rhombohedral CoSc7Br12 (R-3)
functional: r2SCAN+rVV10
elastic constant (C15): 0.1 GPa

orthorhombic Eu2ZnP2 (Cmc21)
functional: r2SCAN
mean Bader basin volume (Eu): 20.9 Å³
mean Bader basin volume (Zn): 15.1 Å³
mean Bader basin volume (P): 30.3 Å³

TbCd3 (P63/mmc)
functional: r2SCAN
bulk modulus: 64 GPa

V6IrAl (Amm2)
functional: r2SCAN
plasma frequency: 2.60 eV
rms Fermi velocity: 2.95 ×10⁵ m/s
resistivity times mean free path: 24.3 ×10⁻¹⁶ Ω m²
lowest plasma frequency: 2.12 eV
highest plasma frequency: 2.89 eV
resistivity times mean free path along best axis: 19.7 ×10⁻¹⁶ Ω m²

monoclinic Mg5GeBr12 (C2/m)
functional: r2SCAN+rVV10
energy above hull: 6 meV/atom
cohesive energy: 3.23 eV/atom
density: 3.94 g/cm³

C12H9ClFNO3 (P-1)
functional: r2SCAN+rVV10
calculated least direct gap: 2.90 eV

cubic Y3Sb5O12 (I-43m)
functional: r2SCAN
hydrostatic bulk modulus: 71.9 GPa

Rb2CuVCl6 (P-3m1)
functional: r2SCAN+U+rVV10
electrons per atom (filled shells, Cl 3p): 5.6
band centre from the valence band top (filled shells, Cl 3p): -3.69 eV